Simulation summary

Q: What does DD-r²SCAN give for Pd at a substitutional site in diamond cubic Si in Fd-3m, #227 (lowest formation energy configuration for each q)?
A: The isotropic principal value of the elastic dipole (positive if it expands the crystal) (charge +2, Fermi level at the valence band top) is -0.3 eV.